Calculated properties

We ran GGA-PBEsol on Al_6/ML-MoTe₂ (ML = monolayer) (unreacted with the surface) (remark: the same calculation in r2SCAN+rVV10 missed its lab check) and found that its ΔE(upright or heaped − flat-lying) is -0.78 eV.
We ran r²SCAN on HSE06 geometries on the point defect Agᵢ in 4H-carborundum (4H polytype, charge 0, spin 1/2, about Cs symmetry, nucleus: C with 3 Si at 1.77 to 1.85 Å and 1 Ag at 2.00 Å, 3.34 Å from the atom with the most spin) (remark: this charge is never the stable one) and found that its local spin population from Voronoi analysis is 0.056 electrons.
We ran r²SCAN on the point defect Er_Mg in rutile magnesium difluoride [P4₂/mnm] and found that its N_unpaired (excluding 4f, q = +1) is 0.0 and its N_unpaired (excluding 4f, q = 0) is 1.
When the Mn_Ga-Al_Ga associate in wurtzite gallium mononitride (charge -1, spin 5/2, about C1 symmetry, nucleus: Al with 4 N at 1.85 to 1.91 Å, part of the defect, 3.18 Å from the atom with the most spin) is calculated with HSE (remark: the isotropic part lacks core polarization), the isotropic component of the aluminum-27 hyperfine interaction is 2.43 MHz and the ²⁷Al anisotropic hyperfine constant b (A∥ = a + 2b) is 0.57 MHz.
When the reaction Al(CH3)3* → Al(CH3)2* + CH3* on Al-terminated RuAl(100) precovered with 2.5 Me-amd per nm² (1.61 nm² cell, Me-amd: N,N'-dimethylacetamidinate) is calculated with optB88-vdW//rev-vdW-DF2 (remark: the same calculation in rev-vdW-DF2 missed its lab check on clean surfaces' barriers; the layer rearranges into a higher form than its reference, and a lower one may exist; any barrier to entering the layer is left out), the ETS relative to the gas-phase reactant is -0.18 eV.
When an O atom (bonded to 4 In; 3.26 Å from the defect) at an O vacancy (charge +2; the missing O was bonded to 3 In; nearest metals In at 2.3 Å, In at 2.3 Å, In at 2.6 Å, In at 3.0 Å and In at 3.5 Å) in In₂O₃ with an amorphous structure is calculated with r²SCAN (remark: not checked against measurements; a learned potential made the glass; includes a lasting rearrangement of the glass; without the cell's charged background, about 0.2 eV higher per unit of positive charge; with the core hole its sign may differ), the O 1s BE shift (initial state only) vs. mean O BE of the defect-free film is 0.04 eV and the initial-state ΔBE(O 1s) vs. the same atom without the defect is 0.20 eV.
When a Mg atom (in C10H8Mg; bonded to 7 C, and to 3 Ta of the surface) of reacted MgCp2 (split into C10H8Mg (on Ta) and 2 × H (on Ta)) on pristine tantalum (110) substrate (coverage 0.81 per nm²) is calculated with r²SCAN on r²SCAN+rVV10 geometries (remark: other products may be lower), the ground-state QTAIM charge of Mg is 1.56 e, the final-state partial charge on Mg from Bader analysis, including the charge of the core hole is 1.22 e and the Bader electrons gained by the adsorbate upon core-hole creation (overestimates the charge transfer) is 1.34.
We ran r²SCAN with a full core hole on an O atom (neighbours Ga at 1.87 Å (which has 5 O), Zn at 1.93 Å (4 O), Zn at 2.00 Å (3 O); 3.2 Å from the defect) at an O vacancy (charge 0; the missing O was bonded to 1 Ga and 3 Zn; nearest metals Zn at 1.6 Å, Zn at 1.6 Å, Zn at 1.9 Å, Ga at 2.2 Å and Ga at 3.2 Å) in amorphous GaZnO_x (Ga/Zn = 1/1) (remark: such values missed their lab check; a learned potential made the glass) and found that its ΔE_onset (O K-edge XAS, relative to the same atom without the defect) is -0.45 eV and its centre-of-gravity shift of the O K-edge absorption spectrum with respect to the same atom in the defect-free cell is 0.14 eV.
We ran rev-vdW-DF2 on interstitial S in the subsurface of Si/Ti-terminated TiSi(210) (axes b < c < a, 1.0 S atoms/nm², most stable site 2.15 to 4.3 Å deep) (remark: this method missed its lab check on pure metals; metastable, as a structure with a displaced host atom lies over 1 eV lower) and found that its reaction energy for H₂S(g) → S(absorbed) + H₂(g) (negative if exothermic) is 2.04 eV and its E_rel with respect to S_ads is 4.10 eV.
We ran binary-encounter-Bethe (BEB) theory on G0W0 levels//ωB97X-D3(BJ) on gaseous GaMe3 (name: trimethylgallium (TMGa)) (remark: not checked against measurements) and found that its electron energy at the ionization cross section maximum is 72 eV.
We ran HSE on Be on B's site next to Be on B's site in BN [F-43m] (in its lowest form at each charge) (remark: the pair may not be bound; not checked against measurements) and found that its shift of the defect formation energy on -1.5% hydrostatic volume change, q = -2, Fermi level pinned at the valence band maximum is 221 meV, its shift of the defect formation energy on +1.5% hydrostatic volume change, q = -2, Fermi level pinned at the valence band maximum is -223 meV, its ΔEf at -2% biaxial strain in the (001) plane, lowest-energy defect orientation, q = -2, EF = E_VBM is 194 meV, its ΔEf at +2% biaxial strain in the (001) plane, lowest-energy defect orientation, q = -2, EF = E_VBM is -865 meV, its change in defect formation energy at -1% strain under uniaxial stress along [110] for charge state -2, most favorable orientation, Fermi level at the VBM is -8 meV and its change in defect formation energy at +1% strain under uniaxial stress along [110] for charge state -2, most favorable orientation, Fermi level at the VBM is -217 meV.
When an In atom (bonded to 5 O and 1 H; to 5 O without the defect; 2.15 Å from the defect) at an O vacancy with one H 2.0 Å away (charge -1; as H on metal; the missing O was bonded to 1 In and 3 Zn; the metals nearest to the vacant site are In at 1.6 Å, Zn at 1.9 Å, Zn at 2.1 Å, Zn at 2.6 Å and Zn at 3.3 Å) in amorphous InZnO_x (In/Zn = 1/1) is calculated with r²SCAN (remark: such values missed their lab check, which had only other elements; a learned potential made the glass; it may ionize in a larger cell; metals trap two of the electrons, and in HSE06 such forms are almost never as stable as charge +1), the ¹¹⁵In NQCC (C_Q) is -161 MHz and the ηQ is 0.62.
When polar orthorhombic (Pca21) Hf₀.₅Zr₀.₅O₂ with Sc on 9.38% of the cation sites and P on 9.38% of the cation sites (stress-free, one quasi-random Hf13Zr13Sc3P3O64 cell, uniform polarization reversal with oxygen crossing the cation planes, through Pbcm) is calculated with HSE06 on r²SCAN+rVV10 geometries (remark: not checked against measurements), the polarisation switching barrier is 163.0 meV per formula unit.
When the etch step CCl4(g) → CCl3 (on 1 Ru) + Cl (on 1 Ru), where the CCl3 is held only through its Cl, with no bond from its C to the surface (CCl4 breaking its C-Cl bond) on RuO₂ (110) surface, no adsorbates (1.18 nm² cell) is calculated with r²SCAN+rVV10 (remark: r2SCAN+rVV10's magnetism here may be an artefact), the zero-point vibrational energy correction to the barrier from the adsorbed state is -0.03 eV, the change in zero-point energy from the separated reactants to the transition state is 0.01 eV and the ZPE correction to the adsorption energy before reaction is 0.04 eV.
We ran HSE on a vanadium atom occupying a Ga lattice site in zinc-blende gallium(III) antimonide [F4̄3m] (net spin 2 μB at charge 0 and 3 μB at charge -1) (remark: such values missed their lab check) and found that its emission bandwidth at 0 K for electron capture by a center of charge 0 is 0.08 eV and its PL band width W(0 K) for hole capture by the -1 state is 0.09 eV.
When cleavage through a sheet of V on Co sites in the (0001) plane of Co [P63/mmc] (4.78 V per nm² or 1 per 4 primitive cells of the plane, neutral cell, cut between atomic planes 1.98 Å apart) is calculated with RPBE on rescaled PBEsol geometries (remark: not checked against measurements), the relative shift of the maximum traction from the pure-crystal value, estimated at the opening of maximum traction in PBEsol is 0.4 %.
We ran HSE06+D3(BJ) on an S vacancy near the interface of amorphous SiO₂ on monolayer MoS₂ (1.5 Å into the monolayer MoS2 from interface 1, at a site bonded to 3 Mo) (remark: one site in one model; this method missed its lab check) and found that its isotropic Mo-95 hyperfine coupling constant of the atom with the largest spin density, charge state +1 is -25.7 MHz.
When the point defect Ti_V in vanadium aluminium carbide (V₂AlC) [P6₃/mmc] is calculated with optB86b-vdW on r²SCAN geometries (remark: not checked against measurements), the solution energy of Ti relative to bulk Ti and bulk V is -0.39 eV.
When the etch step H2O2(g) → H2O (near the surface, with no covalent bond to it) + O (on a further C and a further H), with the surface's C-H parted (the first reaction of H2O2 near the C-C dimer bond of (*C)2(*CH)CH) on diamond(100)-(2×1), with one H on each dimer atom (1.01 nm² cell) is calculated with RPBE//r²SCAN+rVV10 (remark: r2SCAN+rVV10 missed its lab check on barriers; another bond may react more easily), the energy barrier from the adsorbed state is 1.23 eV, the relative energy of the transition state, with the separated reactants as zero is 1.32 eV, the reverse barrier is 3.80 eV and the highest overall barrier between any state and a later state on the energy profile is 1.32 eV.
When Si at the Σ3 (112)[1-10] symmetric tilt grain boundary (coherent twin) in bcc W (substituting for W, 2.71 solute atoms per nm²) is calculated with LAK + Landauer transport (remark: the same calculation in r2SCAN missed its lab check on pure metals' clean boundaries; may not be converged), the ΔγGB (specific resistance change from the clean GB) is 0.63 fΩ m², the ASR (area-specific resistance) is 1.74 fΩ m², the electron reflection coefficient R (mean) is 56.0 % and the G/A (Landauer) is 0.3220 ×10¹⁵ S/m².
When the point defect Os_Ga in zinc-blende gallium monophosphide [F4̄3m] (charge 0, spin 1/2, about C3v symmetry) is calculated with PBEsol on HSE06 geometries, the net spin magnetization summed over all Ga sites is 0.23 electrons, the net spin magnetization summed over all Os sites is 0.38 electrons and the net spin magnetization summed over all P sites is 0.39 electrons.
We ran r²SCAN on a freestanding (001) thin film (t = 1.26 nm) of iridium monosilicide (IrSi) [Pnma] (16 atomic layers, both faces Si-terminated and cut 0.89 Å above the next Ir layer) (remark: this method missed its lab check on elements' work functions) and found that its WF is 4.89 eV.
When an O vacancy near the interface of amorphous Al₂O₃ on monolayer MoS₂ (5.3 Å into the amorphous Al2O3 from interface 2, at a site bonded to 3 Al, Fermi level at the VBM of monolayer MoS2, against O2 molecules) is calculated with HISS (remark: one site in one model; not checked against measurements), the defect formation energy in charge state +1 is 4.57 eV and the defect formation energy in charge state 0 is 6.97 eV.
We ran r²SCAN molecular dynamics on one impact of a neutral 50 eV Ar atom on single-silanol α-cristobalite SiO₂(101) (4.9 nm⁻²) dosed with 2.5 nm⁻² HCl (incident along the normal, aimed at a point 0.1 Å from the highest Si atom, on a line that passes 1.16 Å from H 0.5 Å above the top and 0.81 Å from O 0.1 Å below the top, slab at 0 K) (remark: one trajectory, not a mean) and found that its max. recoil energy (target Cl atoms) is 1.94 eV and its max. recoil energy (target H atoms) is 2.36 eV.